Formula; Case; Functional; Remark; Result
pristine (001) facet of C54-type TiSi₂; "surface Ti atom (bonded to 6 Si, and to C of the adsorbate; 0.1 Å above the adsorbate-free surface's top heavy atom) beside reacted Mo(CO)6 (split into C6MoO5 (on Si and Ti) and O (on Si and Ti)), adsorption density 0.64 nm⁻²"; r²SCAN ΔSCF on r²SCAN+rVV10 geometries; "its lab check passed, but had no case like this; the thin slab distorts; the surface is metastable, as it has a lower form; its calibration, in a metal, may not carry over; other products may be lower"; core-level Ti 2p3/2 binding energy (from the Fermi level, calibrated to one measured line) 454.06 eV
adsorbate-free Ti(0001); "surface Ti atom (bonded to H and 9 Ti; level with the adsorbate-free surface's top heavy atom; one of 2 alike) beside reacted MeOH (split into CH3O (on Ti) and H (on Ti)), adsorption density 0.84 nm⁻²"; r²SCAN ΔSCF on r²SCAN+rVV10 geometries; "its lab check passed, but had no case like this; other products may be lower"; "core-level Ti 2p3/2 binding energy (from the Fermi level, calibrated to one measured line) 453.66 eV; core-level Ti 2p3/2 binding-energy shift (relative to the substrate's own line) -0.07 eV; initial-state part of the Ti 2p3/2 shift (relative to the substrate's own line) 0.07 eV; final-state (screening) part of the Ti 2p3/2 shift (relative to the substrate's own line) -0.14 eV"
pristine TiN(100); "surface Ti atom (bonded to 5 N, and to N of the adsorbate; 0.1 Å below the adsorbate-free surface's top heavy atom) beside intact adsorbed SiH3(NMe2), adsorption density 0.86 nm⁻²"; r²SCAN ΔSCF on r²SCAN+rVV10 geometries; "its lab check passed, but had no case like this; its calibration, in a metal, may not carry over"; core-level Ti 2p3/2 binding energy (from the Fermi level, calibrated to one measured line) 454.76 eV
adsorbate-free Ru(0001); Ti atom (bonded to 4 O) of intact adsorbed Ti(OiPr)4, adsorption density 0.63 nm⁻²; PBEsol ΔSCF on r²SCAN+rVV10 geometries; "its lab check passed, but had no case like this; its calibration, in a metal, may not carry over; less sure for a transition metal in a compound"; core-level Ti 2p3/2 binding energy (from the Fermi level, calibrated to one measured line) 455.79 eV
hydroxylated anatase TiO2(001), with 4.7 terminal OH per nm²; "surface Ti atom (bonded to 5 O, and to N of the adsorbate; 1.5 Å below the adsorbate-free surface's top heavy atom) beside intact adsorbed imidazole, coverage 0.78 per nm²"; PBEsol ΔSCF on r²SCAN+rVV10 geometries; "the real surface's full reconstruction is left out; its calibration, in a metal, may not carry over; less sure for a transition metal in a compound"; core-level Ti 2p3/2 binding energy (from the vacuum level of the adsorbate-free surface, calibrated to one measured line) 463.05 eV
adsorbate-free Cu(111); Ti atom (bonded to 4 N, and to Cu of the surface) of intact adsorbed Ti(NMe2)4, adsorption density 0.67 nm⁻²; RPBE ΔSCF on r²SCAN+rVV10 geometries; "its lab check passed, but had no case like this; its calibration, in a metal, may not carry over; less sure for a transition metal in a compound"; core-level Ti 2p3/2 binding energy (from the Fermi level, calibrated to one measured line) 455.42 eV
TiN(001)/m-HfO₂(010)/TiN(001) stack; "Ti atom (bonded to 1 C at 1.95 Å and 5 N at 2.08 to 2.21 Å; bonded to the added C; in the electrode's outer plane) at interstitial C (2.1 Å into the monoclinic HfO2(010) from the electrode's outer plane) in a stack"; r²SCAN ΔSCF; "atoms' shifts narrowly missed their lab check; one small model of the interface; the stack has a lower, rebuilt form; includes a wider rearrangement of the stack; atoms move off their sites"; "core-level Ti 2p3/2 binding energy (from the Fermi level, calibrated to one measured line) 455.37 eV; core-level Ti 2p binding-energy shift (relative to the mean line inside the electrode without the defect) 0.27 eV"
OH-terminated 4H-SiC(0001) (one OH per surface Si atom); "Ti atom (in C6H18N3Ti; bonded to 3 N, and to O of the surface) of the adsorbed product of the step O-H* + Ti(NMe2)4 → O-Ti(NMe2)3* + HNMe2, adsorption density 1.02 nm⁻²"; r²SCAN ΔSCF on r²SCAN+rVV10 geometries; "its lab check passed, but had no case like this; an idealized termination; its calibration, in a metal, may not carry over; the product may have lower forms; less sure for a transition metal in a compound"; core-level Ti 2p3/2 binding energy (from the vacuum level of the adsorbate-free surface, calibrated to one measured line) 461.25 eV
clean m-ZrO₂(-111); Ti atom (bonded to 4 Cl, and to O of the surface) of intact adsorbed TiCl4, adsorption density 0.75 nm⁻²; PBEsol ΔSCF on r²SCAN+rVV10 geometries; "its lab check passed, but had no case like this; its calibration, in a metal, may not carry over; less sure, as electrons probably drifted into a level that the hole pulls down; less sure for a transition metal in a compound"; core-level Ti 2p3/2 binding energy (from the vacuum level of the adsorbate-free surface, calibrated to one measured line) 462.80 eV
monoclinic HfO2(001) between Ti3AlC(001) electrodes; "Ti atom (bonded to 1 C at 2.23 Å, 1 N at 2.23 Å, 3 Al at 2.68 to 2.94 Å and 1 Hf at 3.20 Å; bonded to the added N; in the electrode's outer plane) at N on O's site (1.7 Å into the monoclinic HfO2(001) from the electrode's outer plane) in a stack"; LAK ΔSCF on r²SCAN geometries; "atoms' shifts narrowly missed their lab check; one small model of the interface; atoms move off their sites; the stack's own moments are left out"; "core-level Ti 2p3/2 binding energy (from the Fermi level, calibrated to one measured line) 454.51 eV; core-level Ti 2p binding-energy shift (relative to the mean line inside the electrode without the defect) 0.40 eV"
hydroxylated monoclinic HfO₂(-111) surface (2.3 terminal OH/nm², 2.3 bridging OH/nm²); Ti atom (bonded to 4 O, and to 2 O of the surface) of intact adsorbed Ti(OiPr)4, adsorption density 0.57 nm⁻²; r²SCAN ΔSCF on r²SCAN+rVV10 geometries; "its lab check passed, but had no case like this; its calibration, in a metal, may not carry over; less sure for a transition metal in a compound"; core-level Ti 2p3/2 binding energy (from the vacuum level of the adsorbate-free surface, calibrated to one measured line) 462.57 eV
amorphous layers of HfO₂ and SiO₂ between TiN(001) contacts with 1.7 × 10¹⁴ cm⁻² of additional oxygen; "Ti atom (bonded to 5 N at 1.99 to 2.17 Å and 1 Cl at 2.69 Å; bonded to the added Cl; in the electrode's outer plane against the amorphous HfO2) at Cl on O's site (2.4 Å into the amorphous HfO2 from the electrode's outer plane) in a stack"; PBEsol ΔSCF on r²SCAN geometries; "atoms' shifts narrowly missed their lab check; one small model of the interface; the stack has a lower, rebuilt form; includes a wider rearrangement of the stack"; "core-level Ti 2p3/2 binding energy (from the Fermi level, calibrated to one measured line) 455.56 eV; core-level Ti 2p binding-energy shift (relative to the mean line inside the electrode without the defect) -0.01 eV; initial-state part of the Ti 2p shift (relative to the mean line inside the electrode without the defect) 0.02 eV; final-state (screening) part of the Ti 2p shift (relative to the mean line inside the electrode without the defect) -0.03 eV"